LuMo6Se8 in R-3; DFT (r2SCAN); ρλ along the worst axis 106 ×10⁻¹⁶ Ω m²
orthorhombic ZrSn2 in Fddd; DFT (r2SCAN); ρλ along the worst axis 19.3 ×10⁻¹⁶ Ω m²
La2MnPd3Sn4 in P-4m2; DFT (r2SCAN); ρλ along the worst axis 141 ×10⁻¹⁶ Ω m²
LaCu3Zn2 in Cmmm; DFT (r2SCAN); ρλ along the worst axis 15.1 ×10⁻¹⁶ Ω m²